Crystal	Space group	Method	Result
FeGeAsO	P4/nmm	r2SCAN+rVV10	average Bader charge of Fe 1.34 e; average Bader charge of Ge 0.30 e; average Bader charge of As -0.31 e; average Bader charge of O -1.33 e
Cl6RbRhV	P312	r2SCAN+U+rVV10	ab-plane effective electron mass 12 m₀; conduction-band effective mass along c 7.8 m₀